DFT results

Within PBEsol + Landauer transport, H solute at the Σ13(320)[001] symmetric tilt grain boundary of fcc Cu (interstitial site, solute coverage 1.45 atoms/nm²) (remark: the same calculation in r2SCAN missed its lab check on pure metals' clean boundaries; may not be converged) is found to have a RA_doped − RA_clean of 0.015 fΩ m², an area-specific resistance of 0.131 fΩ m², a mean electron reflectance of 13.3 % and a Landauer conductance per unit area of 1.012 ×10¹⁵ S/m².
the Cu-decorated (101̄2)[12̄10] symmetric tilt grain boundary in hcp Ru (substitutional solute on the Ru site, 1.46 atoms nm⁻²) was studied in LAK + Landauer transport (remark: the same calculation in r2SCAN missed its lab check on pure metals' clean boundaries; may not be converged), where its RA_doped − RA_clean equals -0.011 fΩ m², its area-specific resistance equals 0.539 fΩ m², its mean electron reflectance equals 48.5 % and its Landauer conductance per unit area equals 0.9002 ×10¹⁵ S/m².
copper at a Σ3 (110) twist grain boundary in body-centered cubic molybdenum (substitutional solute on the Mo site, 2.37 atoms nm⁻²) was studied in PBEsol + Landauer transport (remark: the same calculation in r2SCAN missed its lab check on pure metals' clean boundaries; may not be converged), where its RA_doped − RA_clean equals 0.107 fΩ m², its area-specific resistance equals 0.848 fΩ m², its mean electron reflectance equals 50.4 % and its Landauer conductance per unit area equals 0.5941 ×10¹⁵ S/m².
interstitial N at the Σ9(221)[11̄0] STGB in CsCl-type RuAl (1.25 at/nm² of solute) was studied in PBEsol + Landauer transport (remark: the same calculation in r2SCAN missed its lab check on pure metals' clean boundaries; may not be converged), where its RA_doped − RA_clean equals 0.134 fΩ m², its area-specific resistance equals 0.953 fΩ m², its mean electron reflectance equals 56.8 % and its Landauer conductance per unit area equals 0.5955 ×10¹⁵ S/m².
Ni substituting for Al at the Σ3 (112)[11̄0] symmetric tilt grain boundary in CsCl-type NiAl (2.49 at/nm² of solute) was studied in LAK + Landauer transport (remark: the same calculation in r2SCAN missed its lab check on pure metals' clean boundaries; may not be converged), where its RA_doped − RA_clean equals 0.077 fΩ m², its area-specific resistance equals 0.383 fΩ m², its mean electron reflectance equals 28.6 % and its Landauer conductance per unit area equals 0.7462 ×10¹⁵ S/m².
Within LAK + Landauer transport, W at the symmetric Σ11 (113)[11̄0] tilt GB in face-centered cubic Ir (substitutional solute on the Ir site, 2.72 atoms nm⁻²) (remark: the same calculation in r2SCAN missed its lab check on pure metals' clean boundaries; may not be converged) is found to have a RA_doped − RA_clean of 0.141 fΩ m², an area-specific resistance of 0.440 fΩ m², a mean electron reflectance of 46.9 % and a Landauer conductance per unit area of 1.065 ×10¹⁵ S/m².